Calculated properties

MgO [Fm-3m], Ti on Mg's site next to a vacancy of Mg, charge -1, spin 1/2, about Cs symmetry, nucleus: O with 6 Mg at 2.08 to 2.14 Å, 4.69 Å from the atom with the most spin, mean of 2 alike | HSE | ¹⁷O isotropic hyperfine coupling constant: -0.41 MHz | ¹⁷O anisotropic hfi parameter (A∥ − a)/2: -0.16 MHz | quadrupolar coupling constant χ of oxygen-17: 0.29 MHz | EFG asymmetry (Vxx − Vyy)/Vzz: 0.05 | Voronoi spin population of the atom: 0.001 electrons
baddeleyite (ZrO₂), La_Zr–Ti_Zr pair, charge 0, spin 1/2, about C1 symmetry, nucleus: O with 3 Zr at 2.05 to 2.18 Å, 2.71 Å from the atom with the most spin | PBEsol on HSE06 geometries (remark: a lower, rearranged state exists) | ¹⁷O isotropic hyperfine coupling constant: -2.22 MHz | ¹⁷O anisotropic hfi parameter (A∥ − a)/2: -4.94 MHz | quadrupolar coupling constant χ of oxygen-17: -0.47 MHz | Voronoi spin population of the atom: 0.031 electrons